Simulation summary

With PBEsol on r2SCAN+rVV10 geometries, we obtain for an orthorhombic (Pca2_1) Hf0.5Zr0.5O2(001) ferroelectric capacitor with O-terminated RuO2(100) electrodes at zero bias (8 cation planes thick, ordered alloy, rutile RuO2 strained to fit the film, abrupt single-domain model, polarization counted from cubic fluorite, with 1/2 H added for each outermost cation at its top interface) (remark: not checked against measurements; an electrode reconstructed; an energy is sensitive to spin) a ΔE (Pup state minus P_down state) of 0.33 J m-2. Calculations on a shorted capacitor of polar (Pca21) HfO2 (111) between Ru(0001) electrodes (6 cation planes thick, hcp Ru strained to fit the film, abrupt single-domain model, polarization counted from cubic fluorite, with 1/2 O removed and 1/2 F added for each outermost cation at its top interface) with PBEsol with a finer k-mesh on r2SCAN+rVV10 geometries (remark: not checked against measurements) yield a ΔE (Pup state minus P_down state) of -0.08 J m-2. Calculations on WZ AlN(0001) between (0001)-oriented ruthenium plates with no voltage across them (8 cation planes thick, hcp Ru strained to fit the film, abrupt single-domain model, with 1 N added for each outermost cation at its top interface) with PBEsol with a finer k-mesh on r2SCAN+rVV10 geometries (remark: not checked against measurements) yield a ΔE (Pup state minus P_down state) of -2.95 J m-2. Calculations on a hexagonal wurtzite Al0.67Sc0.33N(0001) slab between the Ti-terminated (111) surfaces of two TiN electrodes shorted together (8 cation planes thick, ordered alloy with zigzag chains of the rarer cation, rock-salt TiN strained to fit the film, single domain, with Y in place of all the outermost cations at its top interface) with PBEsol with a finer k-mesh on r2SCAN+rVV10 geometries (remark: not checked against measurements; the electrode is strained by up to 5.6%; an interface reacted) yield a ΔE (Pup state minus P_down state) of 0.44 J m-2. Calculations on an orthorhombic (Pca2_1) Hf0.5Zr0.5O2(001) ferroelectric capacitor with Ti-terminated TiN(111) electrodes at zero bias (8 cation planes thick, ordered alloy, rock-salt TiN strained to fit the film, abrupt single-domain model, polarization counted from cubic fluorite, with Pt in place of the metal of the electrode's first plane at its top interface) with spin-polarized r2SCAN+rVV10 on geometries relaxed without spin (remark: not checked against measurements; an electrode reconstructed) yield a ΔE (Pup state minus P_down state) of -2.22 J m-2. Calculations on a short-circuited RuAl(110)/Hf0.5Zr0.5O2(001)/RuAl(110) capacitor with a ferroelectric Pca2_1 film (8 cation planes thick, ordered alloy, CsCl-type RuAl strained to fit the film, abrupt single-domain model, polarization counted from cubic fluorite, with 1/2 O removed and 1/2 F added for each outermost cation at its top interface) with spin-polarized r2SCAN+rVV10 on geometries relaxed without spin (remark: not checked against measurements) yield a ΔE (Pup state minus P_down state) of -0.25 J m-2. With LDA on r2SCAN+rVV10 geometries, we obtain for a shorted capacitor of polar (Pca21) Hf0.5Zr0.5O2 (001) between Mo(110) electrodes (8 cation planes thick, ordered alloy, bcc Mo strained to fit the film, abrupt single-domain model, polarization counted from cubic fluorite, with Mo in place of all the outermost cations and 1 O added for each outermost cation at its top interface) (remark: not checked against measurements; an energy is sensitive to spin) a ΔE (Pup state minus P_down state) of -1.05 J m-2. Calculations on an orthorhombic (Pca2_1) ZrO2(001) ferroelectric capacitor with Ti-terminated TiN(111) electrodes at zero bias (8 cation planes thick, rock-salt TiN strained to fit the film, abrupt single-domain model, polarization counted from cubic fluorite, with 1/2 O removed and 1/2 F added for each outermost cation at its top interface) with RPBE on r2SCAN+rVV10 geometries (remark: not checked against measurements) yield a ΔE (Pup state minus P_down state) of -0.32 J m-2.